Simulation summary

Calculations on chlorine substituting for carbon in zinc-blende silicon carbide (3C polytype, charge +2, spin 1/2, about Td symmetry, nucleus: C with 4 Si at 1.88 to 1.89 Å, 5.25 Å from the atom with the most spin, mean of 4 alike) with r²SCAN on HSE06 geometries (remark: the cell is far too small for this state; in a test radical the isotropic part was over 25% off the all-electron value) yield an isotropic ¹³C hyperfine coupling a of 11.2 MHz and an axial ¹³C hyperfine coupling b (A∥ = a + 2b) of 0.02 MHz.